| formula | space group | system | method | transition level above valence band (+1/0) [eV] | pressure coefficient of the transition level's height above the valence band (+1/0) [meV/GPa] | pressure coefficient of the transition level's depth below the conduction band (+1/0) [meV/GPa] |
|---|---|---|---|---|---|---|
| diamond cubic Si | Fd-3m | Ga on Si's site next to interstitial Cr, in its lowest form at each charge | r2SCAN | 0.11 | -1 | -17 |